Ti4N (Cmmm), dilute solid solution of ruthenium | r²SCAN | heat of solution of Ru: 0.16 eV | heat of solution of Ru at saturation: 1.90 eV | change of volume by one atom of Ru: -5.2 Å³
ordered Hf0.5Zr0.5C (P4/mmm), dilute solid solution of ruthenium | PBEsol | heat of solution of Ru: 2.20 eV | heat of solution of Ru at saturation: 2.20 eV | change of volume by one atom of Ru: -6.7 Å³